Calculated properties

Formula; Symmetry; System; Method; Remark; Result
aluminum; Fm-3m; decohesion at a (111) layer of antimony atoms substituting for aluminum, Sb areal density 3.63 nm⁻², i.e. 1 per 4 in-plane primitive cells, uncharged cell, interlayer spacing 2.30 Å at the cut; PBEsol on rescaled r2SCAN geometries; the same calculation in r2SCAN missed its lab check; "change in the relaxed work of separation per Sb atom (its segregation energy from the crystal to the new surface, negative if it embrittles) -1.11 eV; relative change in the relaxed work of separation (from the pure crystal's) -32.6 %"
diamond cubic silicon; -; (V_Si + V_Si) complex, charge -1, spin 1/2, about Cs symmetry, nucleus: Si with 4 Si at 2.36 to 2.37 Å, 3.9 Å from the atom with the most spin, mean of 2 alike; HSE06; "the ground state is unsure; may not be the lowest state of this charge; may be spin-contaminated; not the lowest state that a search found; the isotropic part lacks core polarization"; "principal ²⁹Si hyperfine value (smallest in size) -19.9 MHz; principal ²⁹Si hyperfine value (middle in size) -20.7 MHz; principal ²⁹Si hyperfine value (largest in size) -31.6 MHz"
zinc-blende GaP; F-43m; N on P's site, neutral, 1e20 defects/cm³; HSE06 (partly with r2SCAN force constants) + T-matrix and Boltzmann transport; the same calculation in r2SCAN missed its lab check; "mean phonon-defect scattering rate from the mass change alone (0.5 THz) 0.00051 ns⁻¹; mean phonon-defect scattering rate from the mass change alone (1 THz) 0.0086 ns⁻¹; mean phonon-defect scattering rate from the mass change alone (1.5 THz) 0.048 ns⁻¹; mean phonon-defect scattering rate from the mass change alone (2 THz) 0.18 ns⁻¹; mean phonon-defect scattering rate from the mass change alone (3 THz) 1.8 ns⁻¹"
β-Ga2O3; C2/m; Si on Ga's site, on the 4i site with 4 O neighbours at a mean 1.85 Å; DD-RSH-CAM; -; "distance from the Si atom to its nearest neighbour, O (charge +1) 1.64 Å; displacement of the Si atom from the lattice site (charge +1) 0.01 Å"